Crystal	Symmetry	Case	Method	Remark	Result
NbW2Mo2S10	Cm	sheet, 2 layers	rVV10	-	density of states within about 0.2 eV of the Fermi level 0.273 states/eV per atom
CaGaPdSr	Amm2, no. 38	-	r2SCAN meta-GGA	-	lattice constant a 4.369 Å; lattice constant b 4.417 Å; lattice constant c 11.47 Å; density 4.560 g/cm³; mean distance to the nearest neighbour 2.837 Å; shortest distance between two atoms 2.523 Å
MgO<sub>5</sub>Si<sub>2</sub> (0 0 1) surface	Cmcm, no. 63	film thickness 19.2 Å	HSE06 hybrid DFT	-	electron affinity 3.2 eV
C<sub>4</sub>HfV<sub>3</sub>	R-3m, no. 166	-	r2SCAN meta-GGA	-	theoretical band gap 0.0 eV
CSnTaZr	P-3m1, no. 164	-	HSE06 hybrid DFT	doubtful: it includes the strain energy of another functional's geometry	formation energy -0.7 eV per atom
Sr3PtSn3	P-1	neutral N interstitial, 28-atom cell, from the pure elements	SevenNet-0 (machine-learned potential)	-	formation energy 0.1 eV
Ca3PClIBr	Pmmm	-	r²SCAN-L	-	formation energy -2.0 eV per atom
NTiV	P3m1, no. 156	-	r2SCAN meta-GGA	-	volume 11 Å³ per atom
Cu<sub>5</sub>GePd<sub>6</sub>	Cmmm, no. 65	-	DFT (PBEsol)	-	bulk modulus 186 GPa
MgMnAu2	P4/mmm	-	MACE-MPA-0 (machine-learned potential)	-	lowest optical phonon at the zone centre (negative if imaginary) 64.85 cm⁻¹
CdHgS<sub>2</sub> (10-10) surface	R-3m, no. 166	film thickness 7.1 Å	r²SCAN+D3(BJ)	-	electron affinity 4.6 eV
D019 SnTi<sub>3</sub>	P6<sub>3</sub>/mmc, no. 194	-	rev-vdW-DF2	-	density of states within about 0.2 eV of the Fermi level 1.128 states/eV per atom
ZrTiAs2	P-3m1	(11-20) surface, 3.7 Å film	DFT (PBEsol)	-	theoretical band gap 0.0 eV
monoclinic indium gallium aluminum nitride (In6GaAlN8)	No. 8	neutral In vacancy (V_In) (site 6 of 6), 32-atom supercell, referenced to the pure elements	vdW-DF2	doubtful: it includes the strain energy of another functional's geometry	formation energy 5.1 eV
In<sub>2</sub>La<sub>6</sub>Sb	-	slab model of the (10-10) surface, around 8 Å in thickness, indices relative to the ordered structure's axes, outermost In exchanged for Al	HSE06 hybrid DFT	-	density of states within about 0.2 eV of the Fermi level 1.237 states/eV per atom
trigonal Fe<sub>3</sub>B<sub>7</sub>O<sub>13</sub>Cl boracite	-	neutral boron vacancy defect (site 2 of 3), 48-atom cell, μ<sub>i</sub> = μ<sub>i</sub>(pure element)	r²SCAN+rVV10	-	formation energy 6.0 eV
Hg2Zn3Se3Te2	Cm	-	PET-OMat-S (machine-learned potential)	-	formation energy -0.4 eV per atom
Sn5S6	C2/m	(110) surface, 11.8 Å film	PBEsol+D3(BJ)	doubtful: it includes the strain energy of another functional's geometry	surface energy 0.3 J/m²
ScNiC2	P4/nmm	(100) surface, 6.7 Å film	HSE06 hybrid DFT	-	work function 3.7 eV
CoIrGe2	P21	-	HSE06 hybrid DFT	-	theoretical band gap 0.0 eV
AuGaSe2	I-42m	(101) surface, 15.4 Å film	DFT (PBEsol)	-	electron affinity 4.4 eV
Al<sub>4</sub>CoRu<sub>3</sub> (1 0 0) surface	I4/mmm, no. 139	film thickness 8.3 Å	DFT (PBEsol)	-	work function 4.8 eV
Fe3W	Pm-3m	-	r2SCAN meta-GGA	-	magnetic moment 1.0 μB per atom
AsBaPd (11-20) surface	P-6m2, no. 187	film thickness 8.6 Å	r2SCAN meta-GGA	-	surface energy 0.8 J/m²